First-principles data

At the r2SCAN level, strontium trisulfide (SrS₃) in Pc shows an average volume per atom of 25.2 Å^3/atom.